DFT results

Q: What does DFT-r2SCAN give for D019 Co₃W (No. 194)?
A: The ρ_calc is 13.02 g/cc, the decomposition energy ΔEd (compound minus competing phases) is 88 meV atom⁻¹, the cohesive energy is 5.45 eV atom⁻¹ and the total DOS at the Fermi energy is 0.67 per eV per atom.

Experiment gives CuGaS2 (I-42d) a bulk modulus of 94 GPa (chalcopyrite).
Q: What does DFT-HSE06 give for chalcopyrite copper thiogallate (No. 122)?
A: The elastic modulus is 97.2 GPa, the shear elastic modulus is 38 GPa and the bulk modulus is 79 GPa.

Q: What does DFT-r2SCAN give for Ag₃Sb₂Sr (No. 12)?
A: The formation enthalpy is -0.4 eV atom⁻¹.

Q: What does DFT-r2SCAN give for Cu₂S₂Sr (No. 164)?
A: The formation enthalpy is -1.1 eV atom⁻¹.